Crystal  Case  Method  Remark  Energy change on moving the solute from its most stable bulk W site to the most stable segregation site (negative if bound) [eV]
bcc W Σ13(510)[001] symmetric tilt GB with H solute  1.3 solute atoms per nm²  RPBE  the same calculation in r2SCAN missed its lab check  -1.19